Simulation summary

Q: What does PET-OMAD-S (machine-learned potential) give for As4 Ga2 Si1 Zn1 (#121) (-2% biaxial strain in the (100) plane) (remark: without LO-TO splitting)?
A: The maximum zone-center phonon frequency (no LO-TO splitting) is 388 1/cm.

Task: estimate the DFT-r2SCAN result for ordered Mg0.75Hg0.25S (#215) (at 4 GPa) (remark: without LO-TO splitting).
Answer: maximum zone-center phonon frequency (no LO-TO splitting) 386 1/cm

Q: What does PET-OMat-S (machine-learned potential) give for ordered AlP0.25As0.25Sb0.5 (#156) (remark: without LO-TO splitting)?
A: The maximum zone-center phonon frequency (no LO-TO splitting) is 410 1/cm.

Q: What does DFT-PBEsol give for Ga1 Mg1 Pd1 (#187) (remark: without LO-TO splitting)?
A: The maximum zone-center phonon frequency (no LO-TO splitting) is 242 1/cm.

Task: estimate the DFT-r2SCAN result for Bi1 Ni6 V1 (#123) (-2% biaxial strain in the (001) plane) (remark: without LO-TO splitting).
Answer: maximum zone-center phonon frequency (no LO-TO splitting) 292 1/cm

Q: What does DFT-r2SCAN give for antiperovskite Ni3ZnC (remark: without LO-TO splitting)?
A: The maximum zone-center phonon frequency (no LO-TO splitting) is 598 1/cm.

Task: estimate the DFT-PBEsol result for RbHgScF6 (P312) (+1.2% uniaxial strain along [11-20]) (remark: without LO-TO splitting).
Answer: maximum zone-center phonon frequency (no LO-TO splitting) 469 1/cm

Q: What does DFT-r2SCAN give for Mg3Zn2STe4 (Cm) (on the lattice of Cd3Zn2STe4) (remark: without LO-TO splitting)?
A: The maximum zone-center phonon frequency (no LO-TO splitting) is 305 1/cm.